DFT results

Task: estimate the PET-OMat-S (machine-learned potential) result for HfRuSn in #216.
Answer: formation energy from the elements -0.3 eV/atom

Q: What does DFT-PBEsol give for In2GaP3 in #36 (remark: doubtful: two programs disagree under PBEsol)?
A: The formation energy from the elements is -0.3 eV/atom.

Task: estimate the SevenNet-0 (machine-learned potential) result for Li2Pb2PSb in R3m.
Answer: formation energy from the elements -0.2 eV/atom

Q: What does OFR2 give for ScRhTe in #216?
A: The formation energy from the elements is -1.1 eV/atom.